* TaFe2 (space group P63/mmc): r2SCAN 400–700 nm absorption cross section per volume of a sphere in water in the small-particle limit 11 μm²/μm³, 700–1350 nm absorption cross section per volume of a sphere in water in the small-particle limit 3.9 μm²/μm³